DFT results

With r2SCAN+D3(BJ), we obtain for Sr3Ga3Ge2SbO14 (space group P321, trigonal) a me* of 0.39 m_e.
Calculations on VCuAl (space group P4/nmm, tetragonal) with MACE-MPA-0 (machine-learned potential) (remark: without LO-TO splitting) yield a top zone-centre optical mode of 323 cm-1.
With r2SCAN meta-GGA, we obtain for AgSc2AsSe2 (space group I-4m2, tetragonal) an E_f of -1.14 eV atom⁻¹.
Calculations on W2AlC (space group P63/mmc, hexagonal) with GGA-PBEsol (remark: without LO-TO splitting) yield a top zone-centre optical mode of 703 cm-1.
Calculations on MgNiCu (space group Imma, orthorhombic) with r2SCAN+rVV10 yield an E_f of -0.11 eV atom⁻¹.
With HSE06 hybrid DFT, we obtain for PtAu2In (space group P4/mmm, tetragonal) a near-Fermi-level density of states (DOS, window half-width ≈ 0.2 eV) of 0.368 states/eV per atom and a mean Fermi velocity ⟨vF⟩ of 8.501 10⁵ m/s.
Calculations on SrMgPt2Al (space group I-4m2) with GGA-PBEsol (remark: without LO-TO splitting) yield a top zone-centre optical mode of 313 cm-1.
With DFT-LDA, we obtain for Zn5S3Te2 (space group C2, monoclinic) (-1.5% strain applied along the [010] axis) a strain energy per atom of 0.862 meV/atom and a tension-positive uniaxial stress of -0.809 GPa.
Calculations on L12 Fe3Pt (space group Pm-3m) (+1.2% biaxial strain in the (110) plane) with HSE06 hybrid DFT yield a net spin moment of 2.45 Bohr magnetons per atom. In experiments on unstrained Fe3Pt (Cu3Au type, Pm-3m), the saturation moment per atom is 2.24 μB (0 K, ordered state).
Calculations on HfNbAl4 (space group F-43m, cubic) with r2SCAN meta-GGA yield an intrinsic resistivity at 300 K of 19.1 μΩ cm.
With TM, we obtain for LaRhNiGa2 (space group I-4m2, tetragonal) a mean atomic volume of 17.9 Å³/atom.
Calculations on Ni2CuAl2 (space group P3m1) with GGA-PBEsol yield a bulk elastic modulus of 147 GPa.